| Crystal | Symmetry | Case | Theory | Remark | Result |
|---|---|---|---|---|---|
| interstitial hydrogen near the Si(001)/SiO₂ interface (model 2) | - | 0.1 Å into the Si from interface 2, bonded to 2 Si at charge +1, bonded to 1 Si at charge -1, Fermi level at the VBM of Si, against H2 molecules | DFT-r2SCAN | one site in one model; not checked against measurements | formation energy (charge 0) 0.83 eV |
| InGaZnO₄ in a low-density amorphous state at 5.53 g/cm³ | - | O atom (bonded to 1 In and 3 Zn; 2.30 Å from the defect) at an O vacancy (charge 0; the missing O was bonded to 1 In, 1 Ga and 2 Zn; nearest metals In at 1.9 Å, Zn at 2.0 Å, Zn at 2.2 Å, Ga at 2.3 Å and Zn at 3.6 Å) | DFT-r2SCAN | such values missed their lab check; a learned potential made the glass | quadrupole coupling C_Q of ¹⁷O -0.98 MHz; field-gradient asymmetry η 0.42 |
| Ag_4 adsorbed on F-covered α-cristobalite SiO₂(101) (4.9 F/nm²) | - | lowest form found, unreacted with the surface | DFT-PBEsol | the same calculation in r2SCAN+rVV10 missed its lab check | binding energy per atom against isolated adatoms (positive if bound) 1.34 eV; energy to detach one atom as an isolated adatom 2.27 eV; energy per atom relative to the bulk metal 1.69 eV; binding energy per atom against free atoms (positive if bound) 1.40 eV; energy to split into adsorbed clusters of 2 and 2 atoms 1.38 eV |
| 4H-SiC | P63mc | interstitial N next to interstitial O, 4H polytype, charge 0, spin 1/2, about Cs symmetry, nucleus: O with 1 C at 1.36 Å and 3 Si at 1.81 to 2.10 Å, part of the defect, 2.11 Å from the atom with the most spin | PBEsol on HSE06 geometries | this charge is never the stable one | isotropic ¹⁷O hyperfine coupling a -3.56 MHz; axial ¹⁷O hyperfine coupling b (A∥ = a + 2b) -16.4 MHz; quadrupole coupling eQVzz/h of ¹⁷O -7.09 MHz; net spin on the atom (in its Voronoi cell) 0.089 electrons |
| Mo(C₄H₆)(CO)₄⁺ → CO⁺ + Mo(C₄H₆)(CO)₃ (gas phase) | - | ligand: butadiene | ωB97M-V//ωB97X-D3(BJ) | not checked against measurements; far from the other functionals | dissociation energy at 0 K 8.31 eV |
| the gas-phase dissociative ionization e⁻ + AsFBr → AsF + Br⁺ + 2 e⁻ | - | - | CCSD(T)//ωB97X-D3(BJ) | not checked against measurements | thermochemical threshold energy at 0 K 14.31 eV |
| the reaction WOI3* → WI3* + O* on Si-terminated tetragonal WSi2(112) | - | - | harmonic transition-state theory on rev-vdW-DF2 | this method missed its lab check on barriers; the surface itself rearranges; the saddle has no imaginary mode on a rigid slab | log10 of the forward rate constant in s⁻¹ (200 °C) 10.2; log10 of the forward rate constant in s⁻¹ (300 °C) 10.6; log10 of the forward rate constant in s⁻¹ (400 °C) 10.9; log10 of the backward rate constant in s⁻¹ (300 °C, per site at unit coverages) 2.5 |
| gas-phase reaction ZnH(OMe) → ZnH2 + HCHO | - | - | PBE0-D3(BJ) | - | magnitude of the transition state's imaginary frequency 450 cm-1; C-H distance in the transition state (breaking bond) 1.776 Å; Zn-O distance in the transition state (breaking bond) 2.107 Å; Zn-H distance in the transition state (forming bond) 1.619 Å |
| beta-gallium sesquioxide | No. 12 | gallium vacancy, on the Ga site with 4 O neighbours at a mean 1.84 Å, net spin 2 μB at charge +1 and 1 μB at charge 0 | DFT-r2SCAN | the same atoms are lower as another defect; one charge is never the lowest (negative U); the spin is unsure; the host also self-traps holes; from an extrapolated curve; such barriers missed their lab check, and real ones can be far lower | classical capture barrier from the configuration-coordinate curves (hole capture at charge 0) 0.01 eV; Marcus capture barrier (hole capture at charge 0) 0.01 eV |
| the gas-phase reaction MoO(OiPr)4 → MoO(OiPr)3 + OiPr | - | - | a collision-limit estimate on ωB97M(2)//PBE0-D3(BJ) | not checked against measurements | log10 of an upper bound on the high-pressure rate constant in s⁻¹ (200 °C) -10.6; log10 of an upper bound on the high-pressure rate constant in s⁻¹ (300 °C) -5.0; log10 of an upper bound on the high-pressure rate constant in s⁻¹ (400 °C) -1.1 |
| In-Ga-O in the amorphous phase (In:Ga at. ratio 1:2) | - | O atom (neighbours In at 2.08 Å (which has 6 O), In at 2.17 Å (6 O), In at 2.17 Å (5 O), In at 2.63 Å (5 O); 2.7 Å from the defect) at interstitial H (charge -1; as H on metal; nearest metals In at 1.8 Å, In at 2.0 Å, Ga at 2.8 Å, In at 3.0 Å and In at 3.6 Å) | LAK on r2SCAN geometries | such values missed their lab check; a learned potential made the glass; usually not the lowest form at this charge; includes a lasting rearrangement of the glass | quadrupole coupling C_Q of ¹⁷O -2.51 MHz; field-gradient asymmetry η 0.63 |
| clean (001) surface of silicon with 2×1 periodicity | - | reaction SiH2Cl2(g) → SiHCl2* + H* (dissociative adsorption) at neighbouring atoms of two dimers in one row (bare Si and bare Si), 2.36 nm² cell | HSE06-D3(BJ)//r2SCAN+rVV10 | r2SCAN+rVV10 missed its lab check on barriers; the path was followed in a higher electronic state | activation barrier (from the adsorbed state) 0.35 eV; transition-state energy (relative to the separated reactants) -0.23 eV; reverse barrier 2.09 eV; overall barrier (largest rise from any state to a later one) 0.35 eV |
| pristine Ru(0001) | - | reaction [C2H3O2]* + HfI4 → I* + [C2H3O2]HfI3* at a full inhibitor layer of acetic acid (bound by AcOH → C2H3O2* + ½ H2; 7.6 per nm²), less one molecule per cell,, 1.57 nm² cell | optB88-vdW//r2SCAN+rVV10 | not checked against measurements; a higher saddle may lie on the way; the top may be a constrained point on the way into the layer | transition-state energy (relative to the separated reactants) 0.02 eV |
| sinoite (disilicon dinitride oxide) | - | defect pair of a nitrogen vacancy and oxygen on the nitrogen site, in its lowest form at each charge | DFT-r2SCAN | not checked against measurements | transition level above valence band (0/-1) 4.50 eV; pressure coefficient of the transition level's height above the valence band (0/-1) 43 meV/GPa; pressure coefficient of the transition level's depth below the conduction band (0/-1) 23 meV/GPa |
| surface reaction NH(ads) → H(ads) + N(ads) on Al/Ni-terminated NiAl(110) | - | - | rev-vdW-DF2 | this method missed its lab check | activation barrier from the adsorbed reactant 1.75 eV |
| gaseous Ge(NMe2)2 | - | - | PBE0-D3(BJ) | - | dipole moment 1.11 D; HOMO energy -5.83 eV; calculated HOMO-LUMO gap 4.82 eV; zero-point energy 431.3 kJ/mol; standard entropy at 298 K 408 J/(mol K); harmonic wavenumber of the strongest infrared band 2980 cm-1 |
| [VF₅(H₂O)]²⁻ in aqueous solution | - | octahedral, triplet | ωB97M-V/SMD//B3LYP-D4 with no outer waters | - | lowest Wiberg bond order from V to F 0.41; highest Wiberg bond order from V to F 0.46; Wiberg bond order from V to water 0.21 |
| single gas-phase pair of neutral C and Cu atoms | - | lowest electronic state found, relative to the separate atoms | scalar-relativistic r2SCAN | not checked against measurements | interaction energy (1.5 Å apart) -1.983 eV |
| amorphous HfO₂ surface with an OH density of 6.7 nm⁻² | - | reaction O-H* + Hf(NMe2)4 → O-Hf(NMe2)3* + HNMe2 (Hf(NMe2)4 = tetrakis(dimethylamido)hafnium) at a full inhibitor layer of trimethoxy(phenyl)silane (bound by SiPh(OMe)3 + H* → SiC8H11O2* + CH4O; 2.5 per nm²), 1.19 nm² cell, gas at 10 Pa | transition-state theory on HSE06-D3(BJ)//r2SCAN+rVV10 | not checked against measurements; from a constrained structure, not a true saddle; one patch of a glass that a learned potential made; with estimated vibrations | log10 of the rate constant of the reaction from the adsorbed state in s⁻¹ (250 °C) -35.8 |
| interstitial Rh impurity in hydrogenated silicon nitride dielectric (amorphous SiN:H, [H] = 20 at.%) | - | Fermi level at mid-gap | HSE06 on r2SCAN geometries | not checked against measurements; the glass is a bond-switching model; no lower charge was tried | most stable charge state -1 e |
| carbon-depositing step CCHNCC* → CCHNC* + C* on the (111) face of nickel | - | - | optB88-vdW//rev-vdW-DF2 | the same calculation in rev-vdW-DF2 missed its lab check | activation barrier from the adsorbed reactant 1.37 eV |
| solid Hf(mmp)2(OtBu)2 | - | molecular crystal, space group P212121, 4 formula units per primitive cell, an ordered model of a disordered crystal | rev-vdW-DF2 | - | density 1.560 g/cm³; shortest lattice constant 9.866 Å; middle lattice constant 10.701 Å; longest lattice constant 21.418 Å |
| reaction Cu(hfac)* → Cu* + hfac* on Cu(111) | - | hfac: hexafluoroacetylacetonate | harmonic transition-state theory on rev-vdW-DF2 | this method missed its lab check on barriers | log10 of the forward rate constant in s⁻¹ (200 °C) 5.7; log10 of the forward rate constant in s⁻¹ (300 °C) 7.0; log10 of the forward rate constant in s⁻¹ (400 °C) 7.9; log10 of the backward rate constant in s⁻¹ (300 °C, per site at unit coverages) 11.8 |
| gas-phase reaction WHBr4 → WBr3 + HBr | - | - | PBE0-D3(BJ) | not checked against measurements; the products need a change of spin | activation enthalpy at 298 K (one step) 190.5 kJ/mol; activation entropy at 298 K and 1 bar (one step) 25 J/(mol K) |